DFT results

The reaction Si-N + HBr → Si-Br + H-N of one molecule with one Si-N bond in a-SiOCN (11 at.% H, Si40O40N18C10H14 supercell) (at one 1.75 Å bond picked for a low transition state and for a low product, with the attacked Si bonded to 2 O and 2 N, and the leaving N to 3 Si at angles of 125° and 126° to the bond, in the product) was studied in r2SCAN+rVV10 (remark: the glass is a bond-switching model), where its Si–N distance for the scissile bond (attacked to departing atom) equals 3.15 Å, its separation between the Si under attack and the incoming molecule's Br equals 2.17 Å, its internuclear distance r from the transferred H to the Br of the attacking molecule equals 3.16 Å and its internuclear distance r from the migrating H to the leaving-group N equals 1.01 Å.